crystal & system & theory & remark & result \\
\hline
a-In–Ga–Zn–O with cation ratio In:Ga:Zn = 2:1:1 & O atom (bonded to 2 In and 2 Zn; 3.28 Å from the defect) at an O vacancy (charge +2; the missing O was bonded to 3 In and 1 Zn; nearest metals In at 2.2 Å, In at 2.4 Å, In at 2.4 Å, Zn at 2.9 Å and Ga at 3.5 Å) & HSE06 on r2SCAN geometries & such values missed their lab check; a learned potential made the glass; includes a lasting rearrangement of the glass; the sign means little, as η is near 1 & ¹⁷O quadrupole coupling C_Q (eQV_zz/h) 2.05 MHz \\
amorphous In-Zn oxide (In:Zn = 5:1) & O atom (bonded to 3 In and 1 Zn; 2.89 Å from the defect) at interstitial H (charge +1; as a hydroxyl; nearest metals Zn at 2.5 Å, Zn at 2.5 Å, In at 2.7 Å, In at 2.7 Å and In at 2.8 Å) & LAK on r2SCAN geometries & such values missed their lab check; a learned potential made the glass & ¹⁷O quadrupole coupling C_Q (eQV_zz/h) -1.50 MHz \\
a-In–Ga–Zn–O with cation ratio In:Ga:Zn = 10:1:1 & O atom (neighbours In at 2.01 Å (which has 5 O), In at 2.08 Å (6 O); 3.85 Å from the defect) at an O vacancy (charge +2; the missing O was bonded to 2 In and 1 Ga; nearest metals Ga at 1.3 Å, In at 2.4 Å, In at 2.5 Å, Zn at 2.9 Å and In at 3.3 Å) & HSE06 on r2SCAN geometries & such values missed their lab check; a learned potential made the glass; includes a lasting rearrangement of the glass & ¹⁷O quadrupole coupling C_Q (eQV_zz/h) -5.64 MHz; asymmetry η_Q of the quadrupole coupling tensor 0.85 \\
a-Ga-Zn-O (cation ratio Ga:Zn = 1:5) & O atom (bonded to 1 Ga and 2 Zn; 3.69 Å from the defect) at interstitial H (charge -1; as a hydroxyl; nearest metals Zn at 2.4 Å, Zn at 2.5 Å, Zn at 2.5 Å, Zn at 2.6 Å and Ga at 2.8 Å) & r2SCAN & such values missed their lab check; a learned potential made the glass; metals trap two of the electrons, and in HSE06 such forms are almost never as stable as charge +1; includes a lasting rearrangement of the glass & ¹⁷O quadrupole coupling C_Q (eQV_zz/h) 4.95 MHz; asymmetry η_Q of the quadrupole coupling tensor 0.29 \\